Simulation summary

According to PBEsol, SrTa2O6 in P4/mmm (remark: doubtful) has a hole effective mass mh* harmonically averaged over directions of 1.408 m₀.